Computed values

Compound, System, Theory, Remark, Core-level Ru 3d5/2 binding-energy shift (relative to the substrate's own line) [eV], Initial-state part of the Ru 3d5/2 shift (relative to the substrate's own line) [eV], Final-state (screening) part of the Ru 3d5/2 shift (relative to the substrate's own line) [eV]
"bare, unpassivated (110) RuAl", "surface Ru atom (bonded to H, 6 Al and 4 Ru; level with the adsorbate-free surface's top heavy atom; one of 2 alike) beside intact adsorbed Ti(NMe2)4, coverage 1.00 per nm²", r2SCAN ΔSCF on r2SCAN+rVV10 geometries, "its lab check passed, but had no case like this", -0.14, -0.05, -0.09